One CO2 molecule in OSG (SiCOH) with two methyl groups per three Si atoms (modeled as Si27C18O45H54) (at one cell's bottleneck, centred 1.99 Å from the nearest atom of the undisturbed glass, closest contact O to H 2.29 Å, at the transition state) was studied in r2SCAN+rVV10 (remark: the glass is a bond-switching model; one of the path's saddles is unconfirmed, so the barrier may be too low; a lower path may be missing), where its q_Bader(molecule) equals -0.03 e, its largest bond distance within the molecule equals 1.169 Å, its Δr_max of the host atoms equals 1.23 Å and its glass deformation energy E_def equals 0.20 eV.